DFT results

When Cs3TlMn2Cl9 in P-3m1, #164 is calculated with r2SCAN+U+rVV10, the Tl-site μ_spin magnitude (incl. SOC) is 0.20 μ_B and the Mn-site μ_spin magnitude (incl. SOC) is 4.37 μ_B.
We ran r2SCAN on Mn2MoGa in P4/mmm and found that its Mn 3d contribution to N(EF) in states per eV per Mn atom is 0.49, its Mo 4d contribution to N(EF) in states per eV per Mo atom is 1.07, its Ga 4s contribution to N(EF) in states per eV per Ga atom is 0.033 and its Ga 4p contribution to N(EF) in states per eV per Ga atom is 0.16.
We ran r2SCAN+rVV10 on HgIn4Te3 in P2/c, #13 and found that its stiffness coefficient c44 is 18.3 GPa, its stiffness coefficient c55 is 23.4 GPa, its stiffness coefficient c66 is 12.2 GPa, its stiffness coefficient c15 is -11.2 GPa, its stiffness coefficient c25 is 11.1 GPa and its stiffness coefficient c35 is 0.1 GPa.
We ran r2SCAN on Sc6In2BO in Fm-3m, #225 and found that its electric field gradient (EFG) Vzz at scandium nuclei is -6.31 ×10²¹ V/m², its electric field gradient asymmetry η at the scandium nucleus is 0.00, its Sc quadrupolar coupling constant CQ (absolute value) is 33.6 MHz, its frequency of the uppermost Sc NQR line is 7.19 MHz, its electric field gradient (EFG) Vzz at indium nuclei is 0.00 ×10²¹ V/m² and its electric field gradient (EFG) Vzz at boron nuclei is 0.00 ×10²¹ V/m².